{"compound": "amorphous organosilicate dielectric (SiCOH) averaging 0.67 methyl groups per silicon atom (simulated as Si27C18O45H54)", "system": "reaction Si-O + HBr → Si-Br + H-O of one molecule with one Si-O bond, a single typical 1.61 Å bond between the attacked Si (bound to 4 O) and the leaving O (bound to 2 Si, bond angle 145°)", "method": "r2SCAN+rVV10", "remark": "the glass is a bond-switching model; rough, as the saddle's unstable mode wasn't resolved", "zero-point correction to the transition-state energy (relative to the free gas and the empty glass) [eV]": 0.13}